DFT results

## BaRh2P2 (No. 139)
r2SCAN results
real relative permittivity (n² − k²) at 633 nm: 2.6
imaginary part of the dielectric function at 633 nm: 9.2

## BaCoGa6 (No. 123)
r2SCAN results
unsigned quadrupole coupling constant (QCC) of Co: 88.0 MHz
highest zero-field quadrupole resonance frequency of the Co nuclei: 18.9 MHz

## C11H7ClFN3O (No. 9)
r²SCAN+rVV10 results
number of 2p electrons per carbon atom in filled states: 2.6
mean energy of the filled carbon 2p states measured from the valence band edge: -5.41 eV
number of 1s electrons per hydrogen atom in filled states: 0.6
mean energy of the filled hydrogen 1s states measured from the valence band edge: -6.39 eV
number of 2p electrons per oxygen atom in filled states: 4.6
mean energy of the filled oxygen 2p states measured from the valence band edge: -3.30 eV

## SrCuZn (No. 187)
r2SCAN results
shortest Cu–Zn bond length: 2.50 angstrom
shortest Sr–Cu bond length: 3.32 angstrom

## Nb2AsS10 (No. 18)
r²SCAN+rVV10 results
hole effective mass along the b axis: 1.5 mₑ
effective hole mass parallel to a: 3.2 mₑ

## Nb2Co3Rh3 (Pmmm)
r2SCAN results
normalized volume derivative of the magnetic moment, (V/M)(dM/dV): 1.64
bulk modulus under hydrostatic loading: 214 GPa

## C9H16N2O4S (No. 4)
r²SCAN+rVV10 shifted to the HSE06 gap results
index of refraction at 589 nm along a principal axis tilted 28° from a: 1.61
RI at 589 nm (along b): 1.66
n at 589 nm along the indicatrix axis 26° from the crystallographic c axis: 1.70

## RbTlCaBr6 (No. 163)
r²SCAN+rVV10 results
formation energy per atom: -1.5 eV per atom